[DFT-r2SCAN] Sc2Si2Se (P-6m2): formation energy = -1.0 eV/atom
[DFT-r2SCAN] hexagonal NbScB4 (P6/mmm, hexagonal), (11-24) surface: WF = 3.9 eV
[Meep, on r2SCAN+rVV10] rhombohedral VCu2Te2 (R-3m, rhombohedral), gap: own, wavelength: 193, period: 100, width: 30, height: 150: wire-grid polarisation extinction ratio for 193 nm light = 25.2 dB, wire-grid polarizer transmittance at 193 nm = 32 %
[DFT-r2SCAN] RuB (I41md): modulus of rigidity (G) = 147 GPa, Young's modulus E = 382 GPa
[DFT-r2SCAN] tetragonal Tl3AuZrHfLu2 (P4mm, tetragonal): net spin moment = 0.0 μ_B/atom
[Boltzmann equation in PET-MAD, on a structure that the potential relaxed and DFT didn't] tetragonal Sn2Cu2Ba3Se8 (I-42d, tetragonal), temperature: 300: average lattice thermal conductivity at 300 K from the Boltzmann transport equation with a machine-learned potential = 0.26 W/m·K, lattice thermal conductivity (LTC) along the highest-LTC direction, MLFF-based BTE, 300 K = 0.26 W/m·K, lattice thermal conductivity along the least conductive direction at 300 K (BTE, machine-learned potential) = 0.25 W/m·K, max-to-min anisotropy ratio of the phonon thermal conductivity at 300 K from BTE calculations with a machine-learned force field = 1.05, average isotopically pure lattice thermal conductivity at 300 K (BTE, machine-learning potential) = 0.26 W/m·K, average fractional linewidth Γ/ω at T = 300 K from the phonon BTE with an ML potential = 7.29 %
[DFT-r2SCAN] Na2Tl12TiNb6O24 (C2/m): computed Kane parameter Ep for the transition across the lowest direct bandgap = 0.07 eV
[Meep, on r2SCAN] tetragonal W2TaGeSi5 (P4/nmm, tetragonal): wire-grid polarizer transmittance at 365 nm = 57 %
[DFT-HSE06] tetragonal LuNaF4 (P4/nbm, tetragonal): computed minimum direct band gap = 9.10 eV
[DFT-r2SCAN] cubic Ir3ScB (Pm-3m, cubic): compression modulus = 257 GPa
[DFT-HSE06] YSiTe3 (R-3): computed band gap Eg = 1.6 eV
[Boltzmann equation in PET-OMat, on a structure that the potential relaxed and DFT didn't] orthorhombic VCuAgO4 (Pnma, orthorhombic), temperature: 300: off-diagonal fraction κOD/κL at 300 K (phonon Boltzmann transport, MLFF) = 36.63 %, 4ph share of the total scattering rate of heat-carrying phonons at 300 K (phonon BTE with an ML potential) = 19.4 %, phonon MFP at 50% of cumulative κL at 300 K from the Boltzmann transport equation with an MLIP = 4.6 nm, a-axis lattice thermal conductivity at 300 K (BTE, machine-learned potential) = 1.03 W/m·K, MLIP-BTE κl ∥ b at 300 K = 1.28 W/m·K, κL,c(300 K) from MLIP + phonon BTE = 0.97 W/m·K
[DFT-PBEsol] hexagonal Sc2SiBSe (P-6m2, hexagonal): resistivity of a square wire of width 8 nm at 300 K = 20.8 micro-ohm cm
[DFT-r2SCAN] LuZrCdTl5 (P4mm): calculated density = 11.10 g/cc, E_compound − E_competing phases = 75 meV/atom, E_coh per atom = 2.75 eV/atom, N(EF) = 0.52 per eV per atom
[DFT-r2SCAN] triclinic Ru4Co2V2Ta3TiCaSb7 (P1, triclinic): compression modulus = 120 GPa
[DFT-PBEsol] Hf2O (P-31m), (0001) surface: surface energy = 1.7 J/m^2
[r2SCAN+rVV10] orthorhombic Mo2C8O2NCl4 (Amm2, orthorhombic): average volume per atom = 14 Å^3/atom
[DFT-r2SCAN] HfGeBr4Cl2 (P1): average volume per atom = 32 Å^3/atom
[G₀W₀@r2SCAN, with spin-orbit coupling where it matters, at 300 K] tetragonal ordered InSb0.25P0.75 (P-4m2, tetragonal), start: r²SCAN, carriers: holes: DOS mass of holes mdh from G0W0 quasiparticle bands = 0.26 m_e
[DFT-r2SCAN] K8TaMo7O24 (P4/mmm): modulus of rigidity (G) = 131 GPa, Young's modulus E = 325 GPa
[Boltzmann equation in PET-MAD, on a structure that the potential relaxed and DFT didn't] RbSn3Sb3 (Cmc21), temperature: 300: average lattice thermal conductivity at 300 K from the Boltzmann transport equation with a machine-learned potential = 0.78 W/m·K, lattice thermal conductivity (LTC) along the highest-LTC direction, MLFF-based BTE, 300 K = 1.68 W/m·K, lattice thermal conductivity along the least conductive direction at 300 K (BTE, machine-learned potential) = 0.25 W/m·K, max-to-min anisotropy ratio of the phonon thermal conductivity at 300 K from BTE calculations with a machine-learned force field = 6.71, average isotopically pure lattice thermal conductivity at 300 K (BTE, machine-learning potential) = 0.79 W/m·K, average fractional linewidth Γ/ω at T = 300 K from the phonon BTE with an ML potential = 1.89 %
[Eliashberg theory (on r2SCAN's linear response, with PBEsol's spin-orbit correction)] LuB2C2 (P4/mbm), spin-orbit: if heavy: r2SCAN superconducting transition temperature from isotropic Eliashberg theory including any spin-orbit correction = 4.4 K, anisotropic Migdal–Eliashberg critical temperature Tc (r²SCAN, SOC-corrected where applicable) = 4.4 K, dimensionless e-ph coupling constant = 0.57, logarithmic average phonon frequency ω_log = 33.4 meV, Sommerfeld coefficient γ (r2SCAN, SOC-corrected where applicable) = 2.94 mJ/(mol K²), r2SCAN London penetration depth λL in the clean limit, including any SOC correction = 47 nm
[DFT-r2SCAN] cubic CaO2 (Pa-3, cubic): net spin moment = 0.0 μ_B/atom
[DFT-r2SCAN] Ti3NbC4 (I4/mmm): calculated density = 5.66 g/cc, E_compound − E_competing phases = -1 meV/atom, E_coh per atom = 7.29 eV/atom, N(EF) = 0.23 per eV per atom
[r2SCAN+U] CsK2Na3Mo6O12 (P-3m1): computed band gap Eg = 1.6 eV
[DD-r2SCANH with spin-orbit coupling] wurtzite GaN (P63mc): lowest direct band-to-band transition energy minus band gap in DD-r2SCANH = 0.00 eV
[DFT-r2SCAN] rhombohedral Al4HfC4 (R3m, rhombohedral): calculated density = 5.28 g/cc, E_compound − E_competing phases = 112 meV/atom, E_coh per atom = 5.99 eV/atom, N(EF) = 0.25 per eV per atom
[DFT-r2SCAN] Cs2Ag2GeTe4 (Ibam), no spin: formation energy = -0.6 eV/atom
[r2SCAN+U] hexagonal CrGa2Cu3O6 (P63/mcm, hexagonal): net spin moment = 0.0 μ_B/atom
[DFT-r2SCAN] orthorhombic Cu2Sc2Si3 (Cmcm, orthorhombic): modulus of rigidity (G) = 85 GPa, Young's modulus E = 207 GPa
[r2SCAN, quasi-harmonic to first order] hexagonal GaScS3 (P61, hexagonal): αV/3 at 300 K (r2SCAN) = 8.6 ×10⁻⁶ K⁻¹, r²SCAN mean coefficient of linear thermal expansion (CLTE) between 300 and 1000 K = 9.4 ×10⁻⁶ K⁻¹, r2SCAN Grüneisen parameter γ at 300 K = 0.44, r2SCAN thermal pressure coefficient at 300 K = 0.68 MPa/K
[MPB, on r2SCAN with the gap of HSE06] LiCu3Tc6Te3S8 (R-3c): minimum waveguide pitch (two guides, λ = 1310 nm) = 832 nm